DFT results

compound & symmetry & case & functional & result \\
\hline
Sr$_{2}$HfTiO$_{6}$ & Amm2 & ε$_{biax}$ = -2.4% in the (010) plane, all other strains zero & DFT (PBEsol) & average nearest-neighbor distance ⟨d$_{NN}$⟩ 2.052 Å; smallest first-neighbour distance of strontium 2.611 Å; distance from Sr to its farthest first-shell neighbor 2.989 Å \\
Ba$_{2}$TiSnO$_{6}$ & P4/mmm & ε$_{biax}$ = +3% in the (110) plane, all other strains zero & DFT (PBEsol) & average nearest-neighbor distance ⟨d$_{NN}$⟩ 2.206 Å; smallest first-neighbour distance of tin 2.086 Å; distance from Sn to its farthest first-shell neighbor 2.144 Å \\
tetragonal strontium tin oxide & - & +2.25% [001] uniaxial strain, lateral dimensions fixed & DFT (PBEsol) & average nearest-neighbor distance ⟨d$_{NN}$⟩ 2.179 Å; smallest first-neighbour distance of oxygen 2.060 Å; distance from O to its farthest first-shell neighbor 2.110 Å \\
Ruddlesden-Popper Sr$_{2}$MnO$_{4}$ & - & +2.25% shear deformation between [100] and [001] & DFT-LDA & average nearest-neighbor distance ⟨d$_{NN}$⟩ 2.047 Å; smallest first-neighbour distance of oxygen 1.855 Å; distance from O to its farthest first-shell neighbor 1.928 Å \\
Bi$_{2}$SeTe$_{2}$ & - & 2D sheet, uniaxial strain of -1% in the sheet plane, transverse to the shortest primitive vector & DFT (PBE) & average nearest-neighbor distance ⟨d$_{NN}$⟩ 3.037 Å; height difference Δz between the highest and lowest atoms 7.467 Å; smallest first-neighbour distance of bismuth 2.893 Å; distance from Bi to its farthest first-shell neighbor 3.278 Å; in-plane transverse strain 0.292 % \\
CuInO2 & P3m1 & +3% uniaxial strain along [0001], other dimensions held & DFT (PBEsol) & average nearest-neighbor distance ⟨d$_{NN}$⟩ 2.067 Å; smallest first-neighbour distance of oxygen 2.014 Å; distance from O to its farthest first-shell neighbor 2.262 Å \\
CuPt-ordered GaAs$_{0.5}$Sb$_{0.5}$ & - & -1.5% [0001] uniaxial strain, lateral dimensions fixed & DFT (PBEsol) & average nearest-neighbor distance ⟨d$_{NN}$⟩ 2.489 Å; smallest first-neighbour distance of arsenic 2.431 Å; distance from As to its farthest first-shell neighbor 2.513 Å \\
SnSSe & - & sheet & DFT-LDA & average nearest-neighbor distance ⟨d$_{NN}$⟩ 2.603 Å; height difference Δz between the highest and lowest atoms 3.044 Å; unit cell dimension a 3.687 Å; mean bond length between the Sn site and its 6 nearest neighbours 2.618 Å \\